Computed values

Tc on the Al site (Tc_{Al}) in alpha-Al2O3 (space group No. 167) (charge +1, spin 3/2, about C3 symmetry, nucleus: O with 3 Al at 1.86 to 2.01 Å and 1 Tc at 1.96 Å, 1.96 Å from the atom with the most spin, mean of 3 alike) was studied in r²SCAN on HSE06 geometries (remark: in a test radical the isotropic part was over 25% off the all-electron value), where its isotropic ¹⁷O hyperfine coupling a equals -5.32 MHz and its axial ¹⁷O hyperfine coupling b (A∥ = a + 2b) equals 3.13 MHz. Within r²SCAN on HSE06 geometries, Co on the Zr site (Co_{Zr}) in baddeleyite (ZrO2) (charge -1, spin 2, about C1 symmetry, nucleus: O with 1 Co at 2.01 Å and 2 Zr at 2.03 to 2.04 Å, 2.01 Å from the atom with the most spin) (remark: in a test radical the isotropic part was over 25% off the all-electron value) is found to have an isotropic ¹⁷O hyperfine coupling a of -16.0 MHz and an axial ¹⁷O hyperfine coupling b (A∥ = a + 2b) of -5.80 MHz. The N–F complex (N_{O}–F_{O}) in ferroelectric orthorhombic HfO2 (charge -1, spin 1/2, on the O site with 3 Hf at a mean 2.10 Å and the O site with 4 Hf at a mean 2.18 Å, about C1 symmetry, nucleus: O with 4 Hf at 2.11 to 2.21 Å, 2.14 Å from the atom with the most spin) was studied in DD-PBE0 on HSE06 geometries (remark: this charge is never the stable one; the electron may be partly the host's own), where its isotropic ¹⁷O hyperfine coupling a equals -9.41 MHz, its axial ¹⁷O hyperfine coupling b (A∥ = a + 2b) equals -7.32 MHz, its quadrupole coupling eQVzz/h of ¹⁷O equals 0.88 MHz and its net spin on the atom (in its Voronoi cell) equals 0.096 electrons. The Ta–C complex (Ta_{Hf}–C_{O}) in ordered Hf0.5Zr0.5O2 (space group No. 7) (polar orthorhombic phase, Hf and Zr in alternate (001) planes, charge 0, spin 1/2, on the O site with 2 Hf and 1 Zr at a mean 2.11 Å, about C1 symmetry, nucleus: O with 2 Zr at 2.03 to 2.15 Å and 1 Hf at 2.12 Å, 2.91 Å from the atom with the most spin) was studied in DD-PBE0 on HSE06 geometries (remark: this charge is never the stable one), where its isotropic ¹⁷O hyperfine coupling a equals -9.02 MHz, its axial ¹⁷O hyperfine coupling b (A∥ = a + 2b) equals -3.24 MHz, its quadrupole coupling eQVzz/h of ¹⁷O equals 1.56 MHz and its net spin on the atom (in its Voronoi cell) equals 0.020 electrons. Within hybrid DFT (HSE06), N on O's site next to Na on Mg's site in MgO (space group Fm-3m) (charge -1, spin 1/2, about C4v symmetry, nucleus: O with 6 Mg at 2.09 to 2.14 Å, 2.94 Å from the atom with the most spin, mean of 4 alike) is found to have an isotropic ¹⁷O hyperfine coupling a of -4.81 MHz, an axial ¹⁷O hyperfine coupling b (A∥ = a + 2b) of -3.08 MHz, a quadrupole coupling eQVzz/h of ¹⁷O of -0.14 MHz, a field-gradient asymmetry η of 0.21, a net spin on the atom (in its Voronoi cell) of 0.016 electrons and a net s spin on the atom (in its PAW sphere) of 0.001 electrons.